DFT results

Within optB88-vdW//rev-vdW-DF2, the reaction Rh(EtCp)(chd)* + O* → Rh(cyclo[CH2CHCHCHCHCH])(EtCp)* + OH* on Rh(111) precovered with 7.6 O per nm² (1.57 nm² cell, chd: 1,3-cyclohexadiene) (remark: the same calculation in rev-vdW-DF2 missed its lab check on clean surfaces' barriers; the layer has a lower arrangement that the search missed; the search may have missed a lower arrangement of the layer; it binds differently on the clean surface; the clean surface's cell may differ in width) is found to have an energy of the transition state less that on the clean surface, both relative to the gas of 0.35 eV.
Within optB88-vdW//rev-vdW-DF2, the reaction Ru(cymene)(chd)* → Ru(chd)* + cymene* on Ru(10-15) precovered with 5.9 CO per nm² (1.69 nm² cell, chd: 1,3-cyclohexadiene, cymene: p-cymene) (remark: the same calculation in rev-vdW-DF2 missed its lab check on clean surfaces' barriers; the barrier may be too high, as the path starts above the reactants' lowest state; the clean surface was searched harder than the layer; only an estimate, as no saddle converged) is found to have an energy of the transition state less that on the clean surface, both relative to the gas of 2.10 eV.